Crystal & Space group & Case & Functional & Remark & Result \\
\hline
Q³ α-cristobalite SiO$_2$(101) surface (4.9 SiOH nm⁻²) & - & band of the rock of CH3 bonded to Si (the highest in wavenumber of 3 such; 3 modes per cell) at the reacting site before the step O-SiMe3* + SiH(NMe2)3 → O-SiH(NMe2)2* + SiMe3(NMe2) (earlier: SiMe3(NMe2) binds at O-H and loses NMe2 as HNMe2), 1.6 nm² supercell & rev-vdW-DF2 & such values missed their lab check in r2SCAN+rVV10 & harmonic wavenumber (intensity-weighted mean) 841 cm-1 \\
monoclinic zirconium(IV) oxide & - & N-Y pair (NO–YZr), charge +3, at a 3-fold site of O, C1 symmetry, local vibrational mode: the 2nd highest of 2, an asymmetric O-N-O stretch & RPBE at r2SCAN's lattice & its lab check passed, but had no case like this & harmonic wavenumber 909 cm-1 \\
amorphous InGaZnO4 with 6.9 OH per nm² & - & band of the Ga-O stretch of OH bonded to Ga and W (mixed with the antisymmetric W-F stretch of F bonded to W; Ga-F stretch of F bonded to Ga and W; one mode per cell) at the reacting site before the step O-WF5* + H2O → O-WF4(OH)* + HF (earlier: WF6 binds at O-H and loses F as HF), 1.2 nm² cell & GGA-PBEsol & such values missed their lab check in r2SCAN+rVV10; one small patch, and a learned potential made the glass & harmonic wavenumber 566 cm-1 \\
bare Ru(0001) surface & - & band of the antisymmetric Mo-O stretch of O bonded to Mo and Ru (one mode per cell) at the reacting site before the step MoO2Cl* → MoO2* + Cl* (earlier: MoO2Cl2 dissociates at its bond to Cl), 1.0 nm² supercell & rev-vdW-DF2 & such values missed their lab check in r2SCAN+rVV10 & harmonic wavenumber 736 cm-1 \\
bare Rh(111) & - & band of the Rh-C stretch of CH3 bonded to Al and Rh (one mode per cell) at the reacting site before the step Cl* + AlMe2* → AlMe2Cl (earlier: AlMe2Cl monomer dissociates at its bond to Cl), 1.0 nm² cell & rev-vdW-DF2 & such values missed their lab check in r2SCAN+rVV10 & harmonic wavenumber 429 cm-1 \\
CuAu-I ordered InGaAs2 & P-4m2 & Sn on In's site next to interstitial H, In and Ga in alternate (001) planes (the real alloy is mostly random), charge 0, Cs symmetry, local vibrational mode: the 2nd highest of 3, a bend or wag of H across its bond to Sn & PBEsol at r2SCAN's lattice & - & harmonic wavenumber (64-site cell, one k-point) 699 cm-1 \\
Si(100)-(2×1), with one H on each dimer atom & - & band of the Hf-N stretch of N bonded to two C and Hf (mixed with the rock of CH3 bonded to N; symmetric N-C stretch of CH3 bonded to N; 2 modes per cell) at the reacting site after the step Si-H* + HfCp(NMe2)3 → Si-Hf(C5H5)(NMe2)2* + HNMe2, 1.2 nm² cell & r2SCAN+rVV10 & the product may have lower forms & harmonic wavenumber (intensity-weighted mean) 541 cm-1; harmonic wavenumber with D in place of H 479 cm-1 \\
bare Cu(111) surface & - & band of the bend of CH bonded to two C and Ru (mixed with the C-C stretch of CH bonded to two C and Ru; the highest in wavenumber of 6 such; 2 modes per cell) at the reacting site after the step RuCp2 → Ru(C5H5)* + C5H5*, 0.9 nm² supercell & r2SCAN+rVV10 & such values missed their lab check in r2SCAN+rVV10; the product may have lower forms & harmonic wavenumber (intensity-weighted mean) 1425 cm-1; harmonic wavenumber with D in place of H 1307 cm-1 \\
NH$_2$/H-terminated AlN(10$\bar{1}$0) (one NH$_2$ on each surface Al, one H on each surface N) & - & band of the Al-N stretch of NH2 bonded to Al and Hf (mixed with the antisymmetric Al-N stretch of NH bonded to three Al; one mode per cell) at the reacting site after the step N-H* + HfCl4 → N-HfCl3* + HCl, 0.9 nm² supercell & GGA-PBEsol & the product may have lower forms & harmonic wavenumber 605 cm-1 \\
zinc monoxide (ZnO) & - & Ag-S pair (AgZn–SO), charge 0, nearly C3v symmetry, local vibrational mode: the 2nd highest of 3, in a phonon gap & r²SCAN & its lab check passed, but had no case like this & harmonic wavenumber 342 cm-1; harmonic wavenumber (³⁴S in place of ³²S at the defect's S) 335 cm-1 \\
(0001)-oriented β-Si$_3$N$_4$ with 6.0 NH$_2$ and 6.0 NH surface species per nm² & - & band of the symmetric C-H stretch of CH3 bonded to C (one mode per cell) at the reacting site after the step N-Hf(NH2)(NEtMe)2* + NH3 → N-Hf(NH2)2(NEtMe)* + HNEtMe (earlier: Hf(NEtMe)4 binds at N-H and loses NEtMe as HNEtMe, then NH3 replaces the grafted group's NEtMe with NH2, releasing HNEtMe), 1.5 nm² supercell & GGA-PBEsol & such values missed their lab check in r2SCAN+rVV10; the product may have lower forms & harmonic wavenumber 2938 cm-1 \\
Si$_{0.5}$Ge$_{0.5}$(100)-(2×1) at 1 ML H coverage (one H on each dimer atom) & - & band of the N-C stretch of CH2 bonded to C and N (mixed with the C-C stretch of CH3 bonded to C; the lower in wavenumber of 2 such; one mode per cell) at the reacting site after the step Si-H* + Hf(NEtMe)4 → Si-Hf(NEtMe)3* + HNEtMe, 1.2 nm² supercell & rev-vdW-DF2 & one random arrangement of the alloy; the product may have lower forms & harmonic wavenumber 865 cm-1 \\
indium monophosphide (InP) & - & Cd-H pair (Cd$_\text{In}$–H$_\text{i}$), charge 0, C3v symmetry, local vibrational mode: the highest of 3 found about its light atoms, mainly a stretch of P-H & PBEsol at r2SCAN's lattice & - & harmonic wavenumber (64-site cell, one k-point) 2291 cm-1 \\
gallium monophosphide (GaP) & - & Si-vacancy pair (SiGa–VGa), charge 0, Cs symmetry, local vibrational mode: the 3rd highest of 4 & PBEsol at r2SCAN's lattice & the ground state's spin is unsure & harmonic wavenumber (64-site cell, one k-point) 426 cm-1 \\
hydroxylated m-HfO$_2$($\bar{1}$11) with 2.3 terminal and 2.3 bridging OH groups per nm² & - & band of the antisymmetric Hf-O stretch of O bonded to three Hf and Ti (mixed with the Hf-O stretch of O bonded to Hf and Ti; Ti-O stretch of O bonded to three Hf and Ti; one mode per cell) at the reacting site after the step O-H* + TiCl4 → O-TiCl3* + HCl, 1.3 nm² supercell & r2SCAN+rVV10 & such values missed their lab check in r2SCAN+rVV10; the product may have lower forms; less sure, as it couples to atoms that were held & harmonic wavenumber 532 cm-1; harmonic wavenumber with D in place of H 535 cm-1 \\
otherwise clean Si0.25Ge0.75(001)-2×1 & - & band of the Si-H stretch of SiH bonded to two Ge and Si (one mode per cell) at the reacting site before the step H* + H* → H2(g) (at neighbouring atoms of two dimers in one row (Si-H and Si-H)), 2.5 nm² cell & r2SCAN+rVV10 & - & harmonic wavenumber 2163 cm-1; anharmonic wavenumber (Morse estimate) 2084 cm-1; harmonic wavenumber with D in place of H 1556 cm-1 \\